Calculated properties

We ran r²SCAN+D3(BJ)+SOC on orthorhombic Sc3Au3Zn2Sn (No. 38) (remark: doubtful: it includes the strain energy of another functional's geometry) and found that its formation energy referenced to the P-62m phases of ScAuSn and ScAuZn is -37.14 meV/atom. When Sc3Au3ZnSn2 (Amm2) is calculated with HSE (remark: doubtful: the cell and its end members may not have kept one structure), the formation energy referenced to the P-62m phases of ScAuSn and ScAuZn is -42.18 meV/atom.